Calculated properties

tetragonal Nb<sub>3</sub>Si<sub>2</sub> (P4/mbm), Bi substituting for Si (Bi<sub>Si</sub>), 1 in every 12 substituted by HISS -> density of electronic states g(E) within roughly 0.4 eV on either side of the Fermi level 0.416 states/eV per atom
InAl2P2As (P63mc), Ge substituting for As, 1 in 8 by GGA-PBEsol (remark: doubtful: the moment doesn't fit the electron count, so bands are partly filled on this k-mesh) -> net spin magnetisation per cell 0.556 Bohr magnetons, maximum spin magnetic moment on a single atom 0.106 Bohr magnetons
monoclinic VHf<sub>3</sub>Se<sub>6</sub>Te<sub>2</sub> (Pm), 2D sheet, 1 ML by HSE06+D3(BJ) -> work function φ 5.97 eV
In12Ga2SnP13 (R3) by HSE -> calculated largest energy gap near the Fermi level 1.053 eV, calculated electronic gap between occupied and empty levels 0.000 eV
orthorhombic PtTa (Pmma) by r2SCAN+rVV10 -> density of electronic states g(E) within roughly 0.2 eV on either side of the Fermi level 0.742 states/eV per atom, Fermi velocity averaged over the Fermi surface 4.241 10⁵ m/s
cubic AlCoIrHf(110) slab (F-43m), 6.5-Å-thick slab by HSE -> magnetic moment per atom 0.28 μ_B/atom
PtSSe, Te substituting for Se (Te<sub>Se</sub>) (site 2 of 3) in a sheet, 1 in every 9 substituted by GFN1-xTB (tight binding) -> calculated largest energy gap near the Fermi level 1.043 eV, calculated electronic gap between occupied and empty levels 1.043 eV
monoclinic MoTi<sub>4</sub>(100) slab (P2<sub>1</sub>/m), 8.9-Å-thick slab by r²SCAN -> avg. NN distance r<sub>NN</sub> 2.645 angstrom, slab thickness d between the centres of the outermost atoms 8.112 angstrom, minimum interatomic distance 2.582 angstrom